According to r2SCAN, PdCuAuIn in F-43m, no. 216 has a Re(ε) at 633 nm of -8.1 and an ε″(633 nm) of 4.4.
According to r²SCAN+rVV10, Ta3SeCl7 in P3m1 has an E_f of -1.53 eV/atom.
According to r2SCAN, MgPt2Zn in P4/mmm has a mean atomic volume of 14.7 Å³/atom.
According to r²SCAN+U, TlMoF6 in C2/m has a convex hull distance ΔE_hull of 6 meV atom⁻¹, a volumetric mass density of 5.18 g/cm³ and a formation enthalpy with spin-orbit coupling of -2.519 eV/atom.
At the r2SCAN level, YPt4Au8 in I4/mmm, no. 139 shows an average partial charge on yttrium by Bader partitioning of 2.03 e, an average partial charge on platinum by Bader partitioning of -0.21 e and an average partial charge on gold by Bader partitioning of -0.15 e.
At the r2SCAN level, Pt2ZnAl2 in P-3m1, no. 164 shows a shear elastic modulus of 63.3 GPa, a modulus of elasticity in tension of 168 GPa, a Poisson coefficient of 0.33, a volumetric mass density of 10.6 g/cm³, a modulus of hydrostatic compression of 160 GPa and an elastic anisotropy index Aᵁ of 0.43.
At the r2SCAN level, Co2Pt7 in Fmmm shows a Co 3d orbital occupancy per atom of 7.5, an occupied Co 3d band centre relative to E_F of -2.93 eV, a Pt 5d orbital occupancy per atom of 9.0 and an occupied Pt 5d band centre relative to E_F of -3.50 eV.
According to r2SCAN, MgCoRu2C in P4/mmm, no. 123 has a shear elastic modulus of 110 GPa, a modulus of elasticity in tension of 280 GPa, a Poisson coefficient of 0.27, a volumetric mass density of 7.97 g/cm³, a modulus of hydrostatic compression of 204 GPa and an elastic anisotropy index Aᵁ of 0.58.
At the r²SCAN+rVV10 shifted to the HSE06 gap level, C12H12Cl2N2Zn in P2_1/m, no. 11 shows a direct absorption onset at α = 1 μm⁻¹ of 3.77 eV, a computed onset energy in excess of the band gap E_g of 0.02 eV, a direct absorption onset at α = 10 μm⁻¹ of 3.83 eV, an optical absorption coefficient for vertical transitions at a wavelength of 589 nm of 0.00 per μm and an ideal solar cell efficiency η (thickness L = 0.5 μm, direct absorption) of 0.3 %.
At the r²SCAN+U+rVV10 level, Mn2BrCl5 in Amm2, no. 38 shows a site-resolved magnetic moment (Mn) of 3.95 μB and a site-resolved magnetic moment (Br) of -0.15 μB.
At the HSE06 level, Ca2ThSi8O20 in I422, no. 97 shows a computed E_g (direct) of 6.79 eV, a computed electronic band gap E_g with SOC included of 6.78 eV and a computed E_g^dir (with SOC) of 6.78 eV.
At the r2SCAN level, Mg3RuGa2 in Immm, no. 71 shows a lightness (L*) of 76, an a* value of 3, a CIE 1976 b* coordinate of 3 and a CIELAB chroma C* of 5.